Calculated properties

SiH3Cl* → SiH2Cl* + H* on Co-precovered, Si-terminated CoSi2(111) (5.4 Co/nm²), simulation cell of 1.12 nm² in the surface plane by rev-vdW-DF2 (remark: this method missed its lab check on clean surfaces' barriers; it binds differently on the clean surface; DFT didn't follow the whole path; the clean surface's value is doubtful) -> ΔETS relative to the clean surface (gas-phase reference for both) -2.38 eV
a single Ni adatom at a B step (with a triangular microfacet) of Ir(111) by transition-state theory on PBEsol with r2SCAN+rVV10's prefactor (remark: the same calculation in r2SCAN+rVV10 missed its lab check on barriers; the prefactor is assumed, and may be tenfold off) -> rate constant k(25 °C) per path for descent of the step by the exchange mechanism 9.5e-05 s⁻¹, rate constant k(100 °C) per path for descent of the step by the exchange mechanism 0.19 s⁻¹, rate constant k(250 °C) per path for descent of the step by the exchange mechanism 1200 s⁻¹, rate constant k(400 °C) per path for descent of the step by the exchange mechanism 140000 s⁻¹
gaseous MnH(CO), name: carbonylhydridomanganese by G0W0@ωB97X-D3(BJ)//ωB97X-D3(BJ) (remark: not checked against measurements) -> IE of occupied level 7, numbered from the top with degenerate levels merged 11.9 eV, IE of occupied level 8, numbered from the top with degenerate levels merged 15.2 eV, IE of occupied level 9, numbered from the top with degenerate levels merged 15.6 eV, IE of occupied level 10, numbered from the top with degenerate levels merged 15.6 eV, IE of occupied level 11, numbered from the top with degenerate levels merged 15.8 eV, IE of occupied level 12, numbered from the top with degenerate levels merged 18.9 eV
zinc-blende gallium phosphide, Cd-for-Ga substitution complexed with a Mg-for-Ga substitution, charge -1, spin 1/2, about Cs symmetry, nucleus: P with 4 Ga at 2.36 to 2.37 Å, 7.72 Å from the atom with the most spin by r2SCAN on HSE06 geometries (remark: the isotropic part lacks core polarization) -> isotropic component of the phosphorus-31 hyperfine tensor 23.5 MHz, axial hyperfine parameter b of phosphorus-31 (with A∥ = a + 2b) 13.0 MHz
α-cristobalite SiO2(101) with a single-silanol density of 4.9 nm⁻², loss peak (mostly the O-H stretch of weakly hydrogen-bonded OH bonded to Si) in the infrared difference spectrum (after less before, reacting groups only, field normal to the surface, 20 cm-1 line width) of the step O-MoCl4* + SiH4 → O-MoHCl3* + SiH3Cl (earlier: MoCl5 binds at O-H and loses Cl as HCl), lateral cell size 1.6 nm² by r2SCAN+rVV10 (remark: not checked against measurements; noisy force constants; the product may have lower forms) -> infrared (IR) absorption intensity lost per simulation cell, as for one line of the same height 150 km/mol
amorphous phase of In-Ga-Zn-O with 3:1:1 cation stoichiometry, O atom (bonded to 2 In and 1 Ga; 3.52 Å from the defect) at interstitial H (charge +1; as a hydroxyl; nearest metals Zn at 2.2 Å, In at 2.4 Å, In at 2.6 Å, Ga at 2.6 Å and In at 2.9 Å) by DFT-r2SCAN (remark: such values missed their lab check; a learned potential made the glass) -> C_Q (e²qQ/h) of ¹⁷O 3.45 MHz, asymmetry parameter of the nuclear quadrupole interaction 0.78
zircon-type hafnium silicate, Cu-for-Hf substitution, spin magnetic moments of 4 and 3 μB in charge states +1 and 0, respectively by DD-r2SCAN (remark: the same atoms are lower as another defect; the spin is unsure; the carrier changes its orbital on the way; a real capture probably passes through an excited state; such barriers missed their lab check, and real ones can be far lower) -> non-radiative hole-capture barrier by Marcus theory, starting from charge state 0 0.00 eV
Co_6 cluster on the clean α-MoO3(010) surface, most stable cluster geometry obtained, surface reaction not included by r2SCAN+rVV10 (remark: this method missed its lab check; an atom lies within the surface; may include a change of the surface itself; includes the cost of raising sunken adatoms to the surface; the flat form isn't level) -> E_(N−1) + E1 − EN (adsorbed clusters and isolated adatom) -1.16 eV
wurtzite CdSe (P63mc) with Ga on 2.78% of the Cd sites (4.9×10²⁰ cm⁻³), periodic array of neutral dopants, at the undoped r2SCAN+rVV10 lattice, no spin-orbit coupling by DFT-r2SCAN (remark: the same calculation in HSE06 missed its lab check) -> calculated band gap change of the undoped host at the same electron concentration in a jellium background -0.014 eV, blue shift of the absorption edge of the undoped host at the same electron concentration in jellium 1.230 eV, Drude effective mass of the pure host with as many conduction electrons on a homogeneous positive background 0.332 mₑ, Drude plasma frequency of the pristine host with the same electron concentration and a uniform compensating background 1.42 eV
rutile germanium dioxide, Zn-for-Ge substitution, charge -1, spin 1/2, about D2h symmetry, nucleus: Ge with 6 O at 1.87 to 1.91 Å, 5.32 Å from the atom with the most spin, mean of 4 alike by r2SCAN on HSE06 geometries (remark: the isotropic part lacks core polarization) -> ⁷³Ge Fermi contact hyperfine interaction 0.94 MHz, anisotropic ⁷³Ge hyperfine coupling constant b (A∥ = a + 2b) -0.03 MHz
PdSi (palladium monosilicide) in Pnma, MnP-type cell with c > a > b, [100] shear loading on (010), otherwise stress-free by DFT-r2SCAN -> τ_true at shear strain γ = 21% 8.99 GPa, τ_true at shear strain γ = 24.5% 8.89 GPa, τ_true at shear strain γ = 28% 8.52 GPa
Ta2N in P-31m, Na migration by the vacancy mechanism, on Ta's site, paired with a vacancy of Ta by RPBE on r2SCAN geometries (remark: not checked against measurements) -> vacancy–solute binding energy, positive for attraction 0.33 eV
gas-phase oxidative addition Ru(chd)(CO)2 + H2S → RuH(chd)(SH)(CO)2, chd: 1,3-cyclohexadiene by ωB97X-D3(BJ) (remark: a species has a lower, rearranged form; the path may end in a higher isomer of the product) -> separation in the product of the sulfur and hydrogen atoms whose bond was cleaved 3.97 Å, Mayer's bond order for the ruptured sulfur-hydrogen bond in the reaction product 0.02, r(Ru–S) for the bond formed in the product 2.46 Å, Mayer bond order of the product's new ruthenium–sulfur bond 0.85, r(Ru–H) for the bond formed in the product 1.60 Å, Mayer bond order of the product's new ruthenium–hydrogen bond 0.76
H/diamond(111) (one H on each outermost C), band of the rock of CH3 bonded to N (the highest in wavenumber of 4 such; 3 modes per cell) at the reacting site after the step C-H* + Hf(NMe2)4 → C-Hf(NMe2)3* + HNMe2, lateral cell size 0.9 nm² by DFT-PBEsol (remark: not checked against measurements; the product may have lower forms; rough, from few k-points) -> in-plane IR intensity per cell (x + y) 150 km/mol
β-Si3N4(0001) surface terminated with 6.0 NH2 and 6.0 NH per nm², band of the N-H stretch of weakly hydrogen-bonded NH bonded to two Si (one mode per cell) at the reacting site after the step N-H* + SiHCl3 → N-SiHCl2* + HCl, lateral cell size 1.5 nm² by r2SCAN+rVV10 (remark: the product may have lower forms) -> d_avg of the bonds involved in the stretching mode 1.016 Å, Cartesian harmonic force constant k coupling the two atoms along their bond 39.9 eV/Å², d(H···N) 2.47 Å
Fe on B's site in free-standing monolayer h-BN by r2SCAN+rVV10 -> stable charge state at midgap Fermi level 0.00 e